First-principles data

r2SCAN predicts that the (010) surface of MgZn3SeTe3 (Cm) (4.3 Å film) has a surface energy of 0.25 J/m^2.
LDA predicts that L12 Pt$_3$In has a near-Fermi-level density of states (DOS, window half-width ≈ 0.4 eV) of 0.712 states/eV per atom.
HSE06 predicts that a neutral Hf monovacancy (VHf) in HfNb$_2$AlC$_2$ (P6$_3$/mmc, #194) (48-atom supercell, elemental reference states) (remark: doubtful: it includes the strain energy of another functional's geometry) has a formation energy E$_f$ of 6.58 eV.
PBEsol predicts that LiUFe$_4$P$_4$ (Cmmm, #65) has a volume per atom of 12.7 Å³ per atom.
optB86b-vdW predicts that substitutional Pt on the Ga site (PtGa) in wolframite-type GaTaO$_4$ (with 25% platinum) has a net spin magnetization integrated over the cell of 0.969 μ_B and a maximum atom-resolved spin moment of 0.521 μ_B.
r²SCAN+D3(BJ) predicts that substitutional Al on the Cd site (AlCd) in ordered Mg$_{0.5}$Cd$_{0.25}$Hg$_{0.25}$Se (P3m1, #156) (1 in every 4 substituted) (remark: doubtful) has a substitution energy of 0.40 eV.
r2SCAN gives substitutional Nb on the W site (NbW) (site 2 of 2) in WIrRh$_2$ (Amm2, #38) (1 in every 8 substituted) a lattice parameter a of 4.366 Å, a lattice parameter b of 5.490 Å, a unit cell dimension c of 9.493 Å, an average bond length at the dopant site (12 nearest neighbors) of 2.737 Å and a change in average atomic volume of 0.335 %.
r2SCAN predicts that a neutral Pt interstitial (Pt$_\text{i}$) in Y$_2$PtN$_2$ (I4/mmm, #139) (25-atom supercell, elemental reference states) has a formation energy E$_f$ of 4.60 eV.
rev-vdW-DF2 gives the (110) surface of Li3NbO4 (Pmn21) (8.5 Å film) a CBM depth below vacuum of 1.66 eV.
LDA gives an ultrathin sheet of MnS$_6$F$_2$ (C2/m, #12) (thickness of 2 layers) (remark: not the ground state) a cleavage energy E$_{cl}$ of 0.39 J/m^2.
SOGGA11 gives Hg2Zn2S3Se (Cm) a harmonic mean of the directional hole effective masses of 0.365 m_e.
HSE06 predicts that a neutral O monovacancy (VO) (next to 1 Cr and 2 Pd) in a sheet of CrPd$_2$O$_6$ (simulation box of 27 atoms) has a VBM depth below vacuum of 8.47 eV.
MACE-MPA-0 (machine-learned potential) predicts that ordered Al$_{1.5}$Ga$_{0.5}$TiO$_5$ (Cm, #8) has a formation energy of -2.98 eV/atom.
r2SCAN predicts that Ti2CrPt2CuAl2 (P-4m2) has a lattice parameter a of 4.286 Å and a unit cell dimension c of 6.138 Å.
HSE06 predicts that MgZnS2 (Cm) has an average electron effective mass of 0.23 m_e.
PBEsol predicts that the Nb$_6$WPt (100) surface (I4/mmm, #139) (4.6 Å thick) has a work function φ of 4.40 eV.
r²SCAN+rVV10 gives substitutional Mg on the Mn site (MgMn) (6-fold site) in Cr$_3$Mn$_3$Te$_8$ (R$\bar{3}$m, #166) (1 in every 6 substituted) a substitution energy of -0.62 eV.
HSE06 gives substitutional Re on the Nb site (ReNb) in D022 NbPd$_3$ (I4/mmm, #139) (1 in every 9 substituted) a substitution energy of 2.86 eV.
r2SCAN gives the CaPtAl (10$\bar{1}$0) surface (P$\bar{6}$2m, #189) (17.8 Å thick) a calculated bandgap of 0.00 eV.
HSE06 gives CuAg$_2$TaSSe$_3$ (Cm, #8) (remark: doubtful: it includes the strain energy of another functional's geometry) a formation energy of -0.61 eV/atom.
r²SCAN+D3(BJ)-ATM predicts that the NaTaN$_2$ (110) surface (I$\bar{4}$2d, #122) (11.3 Å thick) has a CBM depth below vacuum of 2.65 eV.
PET-OMat-S (machine-learned potential) gives FeCo6Ni5 (Immm) (remark: without LO-TO splitting) a highest Γ-point phonon frequency of 260 1/cm.
PBEsol gives Ta$_3$WC$_3$ (R3m, #160) a near-Fermi-level density of states (DOS, window half-width ≈ 0.2 eV) of 0.451 states/eV per atom, a G$_{Hill}$ of 160.5 GPa, a Young's modulus (Voigt–Reuss–Hill average) of 411.6 GPa, an elastic stiffness coefficient c$_{11}$ of 541.8 GPa, an elastic stiffness coefficient c$_{12}$ of 189.8 GPa and an elastic stiffness coefficient c$_{13}$ of 210.7 GPa.
HSE06 predicts that the (001) surface of SnF3 (Fm-3m) (4.3 Å film) has a calculated bandgap of 4.63 eV.